Q: What does DFT (PBEsol) give for In substituting for Pb in cotunnite (PbCl2) (Pnma) (1 in 8)?
A: The substitutional energy is 1.26 eV.

Q: What does PBE+D3 give for a carbon dopant on a phosphorus site in Li₄Zn₄As₃P (P-43m, No. 215) (site fraction 1/4) (remark: doubtful: it includes the strain energy of another functional's geometry)?
A: The substitutional energy is 3.12 eV.

Task: estimate the PET-OMat-S (machine-learned potential) result for a nickel dopant on a cobalt site in ThCr2Si2-type ScCo₂Si₂ (site fraction 1/10).
Answer: substitutional energy 0.06 eV

Q: What does DFT-LDA give for an antimony dopant on a mercury site (site 2 of 3) in HgZnS₂ (P3m1, No. 156) (site fraction 1/9) (remark: doubtful: it includes the strain energy of another functional's geometry)?
A: The substitutional energy is 1.40 eV.

Q: What does DFT-LDA give for a mercury dopant on an antimony site in SbVS₄ (P-6m2, No. 187) (site fraction 1/4) (remark: doubtful: it includes the strain energy of another functional's geometry)?
A: The substitutional energy is 0.00 eV.

Q: What does DFT (PBEsol) give for a gallium dopant on an aluminum site in trititanium aluminide (P6₃/mmc, No. 194) (site fraction 1/6)?
A: The substitutional energy is -0.26 eV.

Q: What does revPBE give for Hg substituting for Al (next to 2 Ag, 6 Al and 4 Ta) in Ta2AgAl5 (P4/mmm) (1 in 20) (remark: doubtful: it includes the strain energy of another functional's geometry)?
A: The substitutional energy is 0.44 eV.

Task: estimate the DFT (PBE) result for a molybdenum dopant on a hafnium site (site 2 of 2) in Hf₃ZrC₄ (R-3m, No. 166) (site fraction 1/12).
Answer: substitutional energy 2.03 eV

Task: estimate the TPSS result for an iridium dopant on a ruthenium site in half-Heusler TaRuSb (site fraction 1/8) (remark: doubtful: it includes the strain energy of another functional's geometry).
Answer: substitutional energy 0.30 eV

Task: estimate the r2SCAN meta-GGA result for Zn substituting for Al (site 1 of 5) in Ga2Al5As5Sb2 (Cm) (1 in 15) (remark: doubtful).
Answer: substitutional energy 0.62 eV

Q: What does DFT (PBEsol) give for a lead dopant on an indium site (site 2 of 2) in In₂GaP₃ (P3m1, No. 156) (site fraction 1/8)?
A: The substitutional energy is 1.52 eV.

Q: What does rSCAN give for a vanadium dopant on a titanium site in Ti₂MnCo (Fm-3m, No. 225) (site fraction 1/16) (remark: doubtful: it includes the strain energy of another functional's geometry)?
A: The substitutional energy is 0.62 eV.

Task: estimate the DFT-LDA result for a tin dopant on an aluminum site in PtCuAl₄ (I422, No. 97) (site fraction 1/16).
Answer: substitutional energy 0.52 eV

Q: What does DFT (PBE) give for an iron dopant on a tantalum site in a sheet of TaWSe₄ (site fraction 1/6)?
A: The substitutional energy is 1.45 eV.

Q: What does PET-MAD-S 1.6 (machine-learned potential) give for a boron dopant on a carbon site in Ti₄InAlC₂ (P-6m2, No. 187) (site fraction 1/8)?
A: The substitutional energy is 1.59 eV.

Q: What does PET-OMat-S (machine-learned potential) give for Ba substituting for Sr in SrPtSi (P213) (1 in 8)?
A: The substitutional energy is 0.22 eV.

Task: estimate the DFT (PBE) result for a silver dopant on a ruthenium site in LaRu₂Cd₂B (P4/mmm, No. 123) (site fraction 1/8) (remark: doubtful: it includes the strain energy of another functional's geometry).
Answer: substitutional energy 0.33 eV

Task: estimate the MACE-MPA-0 (machine-learned potential) result for a sulfur dopant on an oxygen site (site 4 of 4) in La-123 (LaBCO) (site fraction 1/14).
Answer: substitutional energy 2.66 eV

Task: estimate the SevenNet-l3i5 (machine-learned potential) result for an oxygen dopant on a carbon site in Zr₂CN (P4/mmm, No. 123) (site fraction 1/8).
Answer: substitutional energy -3.60 eV

Task: estimate the DFT (PBE) result for a nitrogen dopant on an oxygen site in α-cristobalite germanium(IV) oxide (P4₁2₁2, No. 92) (site fraction 1/16).
Answer: substitutional energy 4.30 eV

Task: estimate the revTPSS result for a calcium dopant on a barium site in BaAlSi (P-6m2, No. 187) (site fraction 1/8) (remark: doubtful: it includes the strain energy of another functional's geometry).
Answer: substitutional energy 0.26 eV

Task: estimate the DFT (PBEsol) result for a tungsten dopant on a niobium site (site 1 of 2) in NbSiC₂ (P3m1, No. 156) (site fraction 1/8).
Answer: substitutional energy 0.62 eV

Q: What does MACE-MPA-0 (machine-learned potential) give for a carbon dopant on a nitrogen site (site 5 of 6) in AlBN₂ (Cm, No. 8) (site fraction 1/18) (remark: doubtful: it includes the strain energy of another functional's geometry)?
A: The substitutional energy is 3.40 eV.

Q: What does DFT (PBE) give for an antimony dopant on a cadmium site in cadmium monosulfide (P-3m1, No. 164) (site fraction 1/18)?
A: The substitutional energy is 1.14 eV.

Q: What does MACE-MPA-0+D3(BJ) (machine-learned potential) give for Br substituting for S (next to 3 In) in InGaSSe (P3m1) (1 in 8)?
A: The substitutional energy is -0.12 eV.

Q: What does DFT-LDA give for a phosphorus dopant on a sulfur site in HfSTe (P3m1, No. 156) (site fraction 1/9) (remark: doubtful: it includes the strain energy of another functional's geometry)?
A: The substitutional energy is 1.71 eV.

Q: What does PET-OMat-S (machine-learned potential) give for a tin dopant on a molybdenum site (site 1 of 2) in TaMoN₂ (P-3m1, No. 164) (site fraction 1/8)?
A: The substitutional energy is 4.44 eV.

Q: What does r2SCAN+rVV10 give for a tungsten dopant on a molybdenum site in TaMoS₄ (P-6m2, No. 187) (1-in-4 doping, with +1% equibiaxial strain parallel to (0001))?
A: The substitutional energy is 0.21 eV.

Q: What does DFT (PBE) give for P substituting for N (site 2 of 6) in Hf3ZrNb2N6 (P3m1) (1 in 18)?
A: The substitutional energy is 2.69 eV.

Task: estimate the DFT (PBEsol) result for an antimony dopant on a silicon site (next to 3 Co and 6 Ti) in Ti₃Co₃GeSi₂ (P-6, No. 174) (site fraction 1/6).
Answer: substitutional energy 1.57 eV

Task: estimate the MACE-MPA-0 (machine-learned potential) result for a carbon dopant on a nitrogen site in InAlNSb (R3m, No. 160) (site fraction 1/7).
Answer: substitutional energy 1.77 eV

Task: estimate the DFT (PBE) result for a molybdenum dopant on an aluminum site in Al₃Ir (P6₃/mmc, No. 194) (site fraction 1/36).
Answer: substitutional energy -0.12 eV